Q: What does r²SCAN give for CsTa68S8 (P4/mmm, tetragonal)?
A: The computed band gap is 0.00 eV.

Q: What does HSE06 give for BeCd$_{2}$Te$_{2}$I$_{2}$ (#5)?
A: The computed band gap is 2.52 eV.

Task: estimate the DD-r2SCANH with spin-orbit coupling result for GeSiSe$_{3}$ (#12).
Answer: computed band gap 1.85 eV

Task: estimate the evGW0 result for InScAgLiO$_{4}$ (#11).
Answer: computed band gap 3.69 eV

Q: What does HSE06 give for Ti$_{3}$Sn$_{2}$O$_{8}$ (titanium tin oxide) (#55)?
A: The computed band gap is 2.59 eV.

Q: What does HSE06 give for SnV$_{2}$I$_{6}$ (tin vanadium iodide) (#162)?
A: The computed band gap is 2.70 eV.

Task: estimate the HSEsol result for LaSb$_{3}$S$_{6}$ (#14).
Answer: computed band gap 2.07 eV

Task: estimate the r²SCAN result for HfFeCo intermetallic (#74).
Answer: computed band gap 0.00 eV

Task: estimate the r²SCAN result for PtBe12 (I4/mmm).
Answer: computed band gap 0.00 eV

Q: What does r2SCAN+rVV10 give for Th$_{8}$GdPb$_{7}$SeCl$_{47}$ (#1)?
A: The computed band gap is 2.68 eV.

Q: What does r2SCAN+U give for Sr$_{3}$Ru$_{4}$O$_{16}$ (strontium ruthenium oxide) (#81)?
A: The computed band gap is 0.00 eV.

Q: What does r²SCAN give for Ni$_{6}$InTe$_{2}$ (nickel indium telluride) (#107)?
A: The computed band gap is 0.00 eV.